Simulation summary

We ran LDA on a 2D sheet of 1T-PtSe<sub>2</sub> (1 monolayer) (remark: doubtful: it includes the strain energy of another functional's geometry) and found that its formation energy is -0.31 eV/atom.
We ran GGA-PBE on NbTaTe<sub>8</sub> (space group P422) and found that its formation energy is -0.33 eV/atom.
We ran r²SCAN on trigonal Bi<sub>2</sub>Cs<sub>3</sub>Br<sub>9</sub> (remark: doubtful: it includes the strain energy of another functional's geometry) and found that its formation energy is -1.54 eV/atom.
We ran LDA on Sc2TiRu3 (space group P-3m1) (remark: doubtful: it includes the strain energy of another functional's geometry) and found that its formation energy is -0.64 eV/atom.
When a 2D sheet of Ge<sub>5</sub>SiAsP<sub>5</sub> (space group Cm) (1 monolayer) is calculated with PBE+D3(BJ), the formation energy is 0.06 eV/atom.
We ran GGA-PBEsol on Mn4S5O3 (space group Pm) (remark: not the ground state) and found that its formation energy is -0.90 eV/atom.
We ran r²SCAN on BiSbSe<sub>3</sub> (space group Pnma) (remark: doubtful: it includes the strain energy of another functional's geometry) and found that its formation energy is -0.35 eV/atom.
We ran PET-OMat-S+D3(BJ) (machine-learned potential) on a 2D sheet of α-HfNCl (1 monolayer) and found that its formation energy is -2.03 eV/atom.